PtRu3 [No. 44], +3% shear strain between [100] and [010] by HSE06 -> calculated VBM–CBM gap 0.00 eV
Sn4GeSi3 [Cm], +1.6% biaxial strain in the (001) plane, other dimensions held by PBEsol -> calculated VBM–CBM gap 0.00 eV
AsBrTe [No. 12], on the lattice of TeAsI by B1WC -> calculated VBM–CBM gap 1.11 eV
Na2FeRuSe6 [R-3] by HSE06 (remark: doubtful) -> calculated VBM–CBM gap 0.00 eV